Simulation summary

When a C atom (in C4H12N2Si; bonded to 3 H and N; C-N 1.48 Å; one of 2 alike) of reacted SiH2(NMe2)2 (split into C4H12N2Si (on O and Ru) and 2 × H (on Ru)) on O(2×2)/Ru(0001) surface with hcp-site O at 1/4 ML coverage (adsorbate coverage of 0.99 per nm²) is calculated with PBEsol ΔSCF on r2SCAN+rVV10 geometries (remark: its lab check passed, but had no case like this; other products may be lower), the core-level C 1s binding energy (from the Fermi level, calibrated to one measured line) is 285.07 eV. We ran PBEsol ΔSCF on r2SCAN+rVV10 geometries on a C atom (in a molecule with no bond to the surface; bonded to 2 F and C; one of 2 alike) of intact adsorbed hexafluorobutadiene on amorphous SiO2 surface at a coverage of 4.1 OH per nm² (adsorbate coverage of 0.69 per nm²) (remark: its lab check passed, but had no case like this; one small patch, and a learned potential made the glass; the surface is metastable, as it has a lower form) and found that its core-level C 1s binding energy (from the vacuum level of the adsorbate-free surface, calibrated to one measured line) is 295.27 eV. When a C atom (in CH3; bonded to 3 H, and to O of the surface) of reacted CH2 (turned into CH3 (with H from the slab, on O)) on surface-hydroxylated (0001) α-Al2O3 (areal density of bridging OH = 15.3 nm⁻²) (adsorbate coverage of 0.73 per nm²) is calculated with HSE06 ΔSCF on r2SCAN+rVV10 geometries (remark: other products may be lower), the core-level C 1s binding energy (from the vacuum level of the adsorbate-free surface, calibrated to one measured line) is 290.30 eV.